Simulation summary

Q: What does ΔSCF r2SCAN give for the neutral OV center in 3C-SiC with Sn at the cap site under (+0.1, +0.1, +2)% strain?
A: The E_ZPL is 1.154 eV.

Task: estimate the PBE result for the negatively charged NV center in cubic SiC strained by (−0.3%, −0.3%, 0%).
Answer: E_ZPL 1.116 eV, HR factor S 1.06 and Stark dipole Δμz 0.530 D